Q: What does r²SCAN give for Re on the Al site in zinc blende AlP in #216?
A: The distance between Re and its nearest neighbor P in the +2 charge state is 2.32 Å, the magnitude of the Re displacement from its lattice site for defect charge +2 is 0.04 Å, the distance between Re and its nearest neighbor P in the +1 charge state is 2.33 Å, the magnitude of the Re displacement from its lattice site for defect charge +1 is 0.03 Å, the distance between Re and its nearest neighbor P in the 0 charge state is 2.32 Å and the magnitude of the Re displacement from its lattice site for defect charge 0 is 0.01 Å.

Q: What does HSE give for Re on the Al site in AlInP₂ in #115?
A: The distance between Re and its nearest neighbor P in the +2 charge state is 2.30 Å, the magnitude of the Re displacement from its lattice site for defect charge +2 is 0.01 Å, the distance between Re and its nearest neighbor P in the +1 charge state is 2.31 Å, the magnitude of the Re displacement from its lattice site for defect charge +1 is 0.01 Å, the distance between Re and its nearest neighbor P in the 0 charge state is 2.31 Å and the magnitude of the Re displacement from its lattice site for defect charge 0 is 0.01 Å.